Computed values

## Cu2Ag5F12 (space group #12)
r²SCAN results
magnetisation: 0.17 T
spin polarisation at Fermi level: -19 %

## UK2RbCl6 (space group #146)
r²SCAN+U results
magnetisation: 0.098 T

## Al7Fe5La (space group #44)
r²SCAN results
magnetisation: 0.67 T
spin polarisation at Fermi level: -39 %
expt.: Al7Fe5La (phase not stated): saturation moment per atom = 0.415 μB (iron magnetization per formula unit)

## Sc6NiAg2 (space group Amm2)
r²SCAN results
magnetisation: 0.17 T
spin polarisation at Fermi level: 20 %

## C4H10Cl4NbS2 (space group #4)
r²SCAN+rVV10 results
magnetisation: 0.040 T

## TiMnGeO6 (space group #102)
r²SCAN+U results
magnetisation: 0.40 T

## CeTiGe (space group P4/nmm)
r²SCAN results
magnetisation: 0.43 T
spin polarisation at Fermi level: 29 %

## Pd3Ni3S8 (space group #166)
r²SCAN results
magnetisation: 0.031 T
spin polarisation at Fermi level: 47 %

## Li2PbNpCl8 (space group P-1)
r²SCAN+rVV10 results
magnetisation: 0.11 T

## GaMn12Y2Ge11 (space group #183)
r²SCAN results
magnetisation: 0.020 T
spin polarisation at Fermi level: -21 %

## Cu3YO4 (space group #223)
r²SCAN+U results
magnetisation: 0.26 T
spin polarisation at Fermi level: -100 %

## Fe8Cu (space group I4/mmm)
r²SCAN results
magnetisation: 2.39 T
spin polarisation at Fermi level: -64 %

## Nb3Ba7O15 (space group #1)
r²SCAN results
magnetisation: 0.028 T

## Ni2Co (space group #164)
r²SCAN results
magnetisation: 1.21 T
spin polarisation at Fermi level: -72 %

## MnYCl6 (space group #5)
r²SCAN+U+rVV10 results
magnetisation: 0.22 T

## Rb3UCl6 (space group P21/c)
r²SCAN+U results
magnetisation: 0.097 T